DFT results

1. In3P2As in I-4m2: PBE bulk modulus 53 GPa
2. CdZn3S4 in P-43m: rev-vdW-DF2 bulk modulus 67 GPa
3. MgAlSi in P4/nmm: PBEsol bulk modulus 65 GPa
4. trigonal Al₂AsSb in P3m1, lattice fixed to that of Ga₂AsSb: PET-OMat-S+D3(BJ) (machine-learned potential) bulk modulus 61 GPa
5. LaHfN2 in P4/mmm: PET-OMat-S (machine-learned potential) bulk modulus 175 GPa
6. cubic InCd₃ in Pm3̄m, lattice fixed to that of NbCd₃: PBE bulk modulus 101 GPa
7. B2NP in P-6m2: PBE+D3(BJ) bulk modulus 90 GPa
8. rhombohedral Ti₄Cr₂AlSn in R3̄m: SevenNet-l3i5 (machine-learned potential) bulk modulus 154 GPa